Calculations on KCe2FeO6 in R-3 with DFT (PBEsol) (remark: without LO-TO splitting) yield a highest optical phonon frequency at Γ of 569 cm⁻¹.

Calculations on Cs2Pb2Se4Sr in C2/m with hybrid DFT (HSE06) yield a me* of 0.38 m_0.